Simulation summary

Crystal	Space group	System	Theory	Remark	Result	experiment
Ti4InSiC2	P-6m2	-	SevenNet-0 (machine-learned potential)	-	lowest optical phonon at the zone centre (negative if imaginary) 70.87 cm⁻¹	-
InSn₃	P6̄m2	(112̄0) slab, film thickness 4.9 Å	r2SCAN meta-GGA	-	density of states within about 0.2 eV of the Fermi level 0.491 states/eV per atom	-
Fe₃Co₂Ni	P4mm	(1 1 0) slab, film thickness 3.5 Å	HSE06 hybrid DFT	doubtful: it includes the strain energy of another functional's geometry	surface energy 1.82 J/m²	-
Ru₂Co₅Ni₃	P3m1	-	DFT (PBEsol)	-	lattice constant a 2.534 Å; lattice constant c 20.00 Å	-
ScZrTe	P4/nmm	(1 0 0) slab, film thickness 12.2 Å	r2SCAN meta-GGA	-	density of states within about 0.2 eV of the Fermi level 0.773 states/eV per atom	-
ordered Ga₀.₆Al₀.₄P₀.₂As₀.₈	P1	neutral antisite aluminum on the arsenic sublattice (site 4 of 4), 30-atom supercell	HSE06 hybrid DFT	doubtful	net spin moment of the cell 0.250 μB; largest spin moment on one atom 0.032 μB	-
ZrCoNiZn	F4̄3m	(1 1 0) slab, film thickness 8.5 Å	OFR2	-	computed band gap 0.00 eV	-
RuCo2Ag	P3m1	neutral N interstitial, 36-atom cell	DFT (PBEsol)	-	largest shift of a host atom 0.225 Å	-
Rb2PdH4	P42/mnm	(100) surface, 5.8 Å film	r2SCAN meta-GGA	-	ionization potential 4.47 eV	-
BaIr2Sn2	I4/mmm	(101) surface, 8.3 Å film	TM	-	density of states within about 0.2 eV of the Fermi level 0.416 states/eV per atom	-
Sn2Ni4SeS5	Cm	-	DFT (PBEsol)	-	energy of formation -0.42 eV per atom	-
Sb8Te3	C2/m	S substituting for Te (6-fold site), 1 in 9	optB86b-vdW	doubtful	density of states within about 0.4 eV of the Fermi level 0.195 states/eV per atom	-
MgCd2S3	Cmc21	-	PET-OMAD-S+D3(BJ) (machine-learned potential)	-	volume 23.3 Å³ per atom	-
IrRh₃Co₄Al₈	P4/mmm	-	BEEF-vdW	-	net moment 0.05 μB per atom	-
orthorhombic BeSiN₂	-	(0 1 0) slab, film thickness 14.4 Å	r2SCAN meta-GGA	-	computed smallest direct gap 4.073 eV	-
B-type Sc₂O₃	-	selenium dopant on an oxygen site (site 3 of 5), on 1 of 27 sublattice sites	DFT (PBEsol)	-	computed widest gap near the Fermi level 2.494 eV; computed gap between filled and empty levels 2.494 eV	undoped Sc2O3 (cubic, Ia-3): band gap 6.0 eV